Q: What does r²SCAN give for monoclinic Au5Sb [C2/m]?
A: The antimony electric field gradient (Vzz) is 3.36 ×10²¹ V/m², the ηQ(Sb) is 0.17, the magnitude of CQ(Sb) is 44.1 MHz and the Sb NQR frequency ν_NQR (highest line) is 13.1 MHz.

Q: What does r²SCAN give for FeZrTe [F-43m]?
A: The bulk-to-shear modulus ratio is 1.80, the longitudinal sound velocity is 5.59 km/s, the transverse elastic wave velocity vt is 3.16 km/s, the Debye-averaged speed of sound is 3.51 km/s, the Debye temperature TD is 395 K and the amorphous limit of the lattice thermal conductivity is 0.95 W/m-K.

Q: What does r²SCAN+rVV10 give for tetragonal Sr5Sb2OS [P4/mmm]?
A: The computed bandgap energy is 1.30 eV.

Task: estimate the r²SCAN+rVV10 result for triclinic C10H12MoO2S4 [P-1].
Answer: valence-band separation Ev1 − Ev2 0.18 eV